Calculated properties

Calculations on a surface Cu atom (bonded to 9 Cu, and to I and Hf of the adsorbate; 0.1 Å above the adsorbate-free surface's top heavy atom; one of 3 alike) beside intact adsorbed HfI4 on bare Cu(111) slab (1.14 nm⁻² coverage) with r2SCAN+rVV10 yield a smallest bonded Cu–Cu distance of 2.51 Å, a longest Cu–Cu bond length of 2.61 Å, a length of the Cu-I bond to the adsorbed species of 2.76 Å and a length of the Cu-Hf bond to the adsorbed species of 3.24 Å.